Simulation summary

SrAuTeF (P4/nmm); r2SCAN (remark: doubtful: the cell is unstable against strain in DFT); elastic constant C11 94.51 GPa; elastic constant C12 41.88 GPa; elastic constant C13 47.73 GPa; elastic constant C33 58.70 GPa; elastic constant C44 -37.32 GPa
tetragonal AuGaF5 (P4/n, tetragonal); rVV10 (remark: doubtful: the cell is unstable against strain in DFT); elastic constant C11 9.20 GPa; elastic constant C12 28.87 GPa; elastic constant C13 9.33 GPa; elastic constant C33 151.7 GPa; elastic constant C44 6.11 GPa
GeTe2 (I-42d); PET-MAD-S 1.6 (machine-learned potential) (remark: doubtful: it relaxed to a cell whose proportions differ from the given one's by over 8%); elastic constant C11 24.64 GPa; elastic constant C12 0.40 GPa; elastic constant C13 21.43 GPa; elastic constant C33 22.26 GPa; elastic constant C44 11.01 GPa
tetragonal ScTaN2O (P4mm, tetragonal); SevenNet-l3i5+D3(BJ) (machine-learned potential); elastic constant C11 183.3 GPa; elastic constant C12 82.79 GPa; elastic constant C13 51.60 GPa; elastic constant C33 117.6 GPa; elastic constant C44 -100.5 GPa
rhombohedral KOH (R3m, rhombohedral); r2SCAN (remark: doubtful: the cell is unstable against strain in DFT); elastic constant C11 38.83 GPa; elastic constant C12 36.59 GPa; elastic constant C13 17.85 GPa; elastic constant C33 24.09 GPa; elastic constant C44 19.32 GPa
YTaPb (P4/nmm); PET-MAD-S 1.6 (machine-learned potential); elastic constant C11 95.66 GPa; elastic constant C12 107.2 GPa; elastic constant C13 41.51 GPa; elastic constant C33 163.4 GPa; elastic constant C44 37.80 GPa
rhombohedral AgZnSeH (R-3m, rhombohedral); PET-OMAD-S (machine-learned potential); elastic constant C11 -145.1 GPa; elastic constant C12 276.1 GPa; elastic constant C13 47.86 GPa; elastic constant C33 64.17 GPa; elastic constant C44 -1.00 GPa
cubic Li2CdSn (F-43m, cubic); SevenNet-0 (machine-learned potential); elastic constant C11 30.94 GPa; elastic constant C12 33.86 GPa; elastic constant C44 15.45 GPa
cubic Pt7Ge (Fm-3m, cubic); GFN1-xTB (tight binding); elastic constant C11 168.3 GPa; elastic constant C12 153.9 GPa; elastic constant C44 -14.59 GPa
face-centered cubic Ta; MACE-MPA-0 (machine-learned potential) (remark: doubtful: the cell is unstable against strain in DFT); elastic constant C11 85.89 GPa; elastic constant C12 230.7 GPa; elastic constant C44 -9.11 GPa
CSe (P213); rev-vdW-DF2; elastic constant C11 -0.03 GPa; elastic constant C12 3.60 GPa; elastic constant C44 4.03 GPa
Sn8Pb (I4/mmm); SevenNet-l3i5 (machine-learned potential); elastic constant C11 47.88 GPa; elastic constant C12 43.33 GPa; elastic constant C13 45.47 GPa; elastic constant C33 49.21 GPa; elastic constant C44 3.73 GPa